{"formula": "gas-phase reaction BHCl2 → BHCl + Cl", "xc": "CCSD(T)//PBE0-D3(BJ)", "remark": "not checked against measurements", "reaction enthalpy at 298 K [kJ/mol]": 502.8}
{"formula": "amorphous SiO2 surface at a coverage of 4.1 Si-CH3 groups per nm²", "case": "O atom (in CH2O2; bonded to C, and to Si of the surface) of reacted HCOOH (turned into C2H5O2 (with CH3 from the slab, on Si)), surface concentration Γ = 0.69 nm⁻²", "xc": "r²SCAN on r²SCAN+rVV10 geometries", "remark": "one small patch, and a learned potential made the glass; other products may be lower", "Bader charge of O (ground state) [e]": -1.40, "Bader charge of O (with the core hole, counting its charge) [e]": -0.78, "adsorbate's gain of Bader electrons with the core hole (which overstates the charge transfer)": 0.37}
{"formula": "an isolated pair of neutral Na and K atoms", "case": "lowest electronic state found, relative to the separate atoms", "xc": "scalar-relativistic CCSD(T)", "remark": "not checked against measurements", "interaction energy (2.6 Å apart) [eV]": -0.102, "interaction energy (2.8 Å apart) [eV]": -0.347}
{"formula": "Mo at the Σ11 (113) symmetric tilt boundary about [1-10] in fcc Ir", "case": "substitutional (Ir replaced), solute loading 1.17 atoms per nm²", "xc": "r2SCAN meta-GGA", "remark": "the solute's site lies off the boundary plane", "shortest Mo-Ir distance [Å]": 2.64, "Bader charge of the Mo solute [e]": 1.23, "expansion normal to the boundary, relative to the clean one [Å]": 0.00}
{"formula": "single manganese atom on the (111) face of aluminum", "xc": "r²SCAN+rVV10", "remark": "this method missed its lab check on metal adatoms", "adsorption energy from the free atom (negative if bound) [eV]": -2.138}
{"formula": "InP (F-43m) with S on 3.7% of the P sites (7.3×10²⁰ cm⁻³)", "case": "periodic array of neutral dopants, at the undoped r2SCAN+rVV10 lattice, no spin-orbit coupling", "xc": "TASK on r²SCAN geometries", "remark": "the same calculation in HSE06 missed its lab check; the sampled k-points may miss some valleys", "rise of the absorption edge (undoped host with as many electrons in jellium) [eV]": 0.815, "optical effective mass (undoped host with as many electrons in jellium) [m_e]": 0.287, "unscreened plasma energy (undoped host with as many electrons in jellium) [eV]": 1.87}
{"formula": "wurtzite GaN with Sc on 25% of the cation sites", "case": "(0001) film at -1% biaxial strain, one quasi-random Ga36Sc12N48 cell, uniform polarization reversal through the layered hexagonal structure", "xc": "DFT (PBEsol)", "spontaneous polarization (half the charge switched along c) [μC/cm²]": 126.2}
{"formula": "pristine (0001) face of the α polymorph of Al2O3", "case": "ordered monolayer of C6H6O (R-OH → RO* + H*, R = phenyl, H* on a surface anion), coverage 5.11 molecules nm⁻², 2 per surface cell", "xc": "rev-vdW-DF2", "mean number of bonds to the surface [per molecule]": 1, "mean bond length from the molecule's O to the surface's Al [Å]": 1.70}
{"formula": "TiN(100) (clean surface)", "case": "reaction [C6H6N]* + MoOCl4 → Cl* + [C6H6N]MoOCl3 at a full inhibitor layer of aniline (bound by aniline → C6H6N* + ½ H2; 4.5 per nm²), slab cell with a surface area of 1.78 nm²", "xc": "optB88-vdW//r²SCAN+rVV10", "remark": "not checked against measurements; an unconfirmed saddle; its electronic state is in doubt; other bonds change too; the adsorbed precursor is ionized, so this holds only at about one per cell", "activation barrier (from the adsorbed state) [eV]": 0.98}
{"formula": "amorphous In-Zn-O with In:Zn = 1:3", "case": "Zn atom (bonded to 4 O; 3.23 Å from the defect) at interstitial H (charge -1; as H on metal; nearest metals Zn at 1.7 Å, Zn at 1.7 Å, Zn at 2.6 Å, In at 3.0 Å and Zn at 3.1 Å)", "xc": "LAK on r²SCAN geometries", "remark": "such values missed their lab check; a learned potential made the glass; usually not the lowest form at this charge; includes a lasting rearrangement of the glass", "quadrupole coupling C_Q of ⁶⁷Zn [MHz]": 21.4}
{"formula": "InGaZnO4 quenched into the amorphous state at 270 K ps⁻¹", "case": "O atom (bonded to 1 In and 2 Ga; 3.17 Å from the defect) at an O vacancy (charge +2; the missing O was bonded to 1 In, 1 Ga and 2 Zn; nearest metals In at 2.2 Å, Ga at 2.4 Å, Zn at 2.4 Å, Zn at 2.5 Å and In at 3.6 Å)", "xc": "LAK on r²SCAN geometries", "remark": "such values missed their lab check; a learned potential made the glass", "quadrupole coupling C_Q of ¹⁷O [MHz]": 5.67}
{"formula": "Co_2 on Si(111):CH3, one CH3 per outermost Si atom", "case": "lowest total energy among the structures sampled, no cluster-surface reaction", "xc": "DFT (PBEsol)", "remark": "the same calculation in r2SCAN+rVV10 missed its lab check; may include a change of the surface itself; an atom lies within the surface; a much lower form may have been missed; the flat form isn't level", "energy per atom relative to the bulk metal [eV]": 0.95, "binding energy per atom against free atoms (positive if bound) [eV]": 4.87}